| crystal | symmetry | system | theory | remark | result |
|---|---|---|---|---|---|
| TaZrCN | Pmm2 | - | PBEsol | - | resistivity ρ at 300 K 23.5 μΩ-cm |
| ordered Mg0.25Cd0.75Se0.5Te0.5 | Cmm2 | - | PET-OMat-S (machine-learned potential) | - | bulk modulus 39 GPa |
| Hf2AgIn | P4/mmm | - | HSE06 | - | θ_D from the mean sound velocity 234.0 K |
| CsNa2SbSe3S | Cm | - | PBEsol | - | enthalpy of formation -0.78 eV/atom |
| Cd3Hg3S2Se4 | P-3m1 | - | PBEsol | - | enthalpy of formation -0.31 eV/atom |
| ordered Sr0.5Ca0.5ZrN2 | P4mm | - | r2SCAN | - | calculated band gap E_g 1.80 eV |
| ordered LaNiGe0.5Si0.5 | P-6m2 | - | PBEsol+U | - | mean density of states in a window of roughly ±0.2 eV centred on E_F 1.000 states/eV per atom |
| bismuth tungstate | Aea2 | uniaxial strain ε = -1.5% along [010] | CAM-B3LYP | - | calculated band gap E_g 6.23 eV |
| yttrium dialuminide | P6/mmm | (0001) plane strained biaxially by -1% | LDA | - | V/N 19.8 Å³/atom |
| Ga2AlP3 | I-4m2 | -0.75% biaxial strain in the (001) plane | GFN1-xTB (tight binding) | - | V/N 21.9 Å³/atom |
| Ga2BiSbSe4Te2 | Cm | - | r²SCAN-L | doubtful: it includes the strain energy of another functional's geometry | enthalpy of formation -0.32 eV/atom |
| BaSrPd2Ag | C2 | - | vdW-DF-cx | doubtful: it includes the strain energy of another functional's geometry | enthalpy of mixing ΔH_mix from the Immm end members Sr2Pd2Ag and Ba2Pd2Ag 4.358 meV/atom |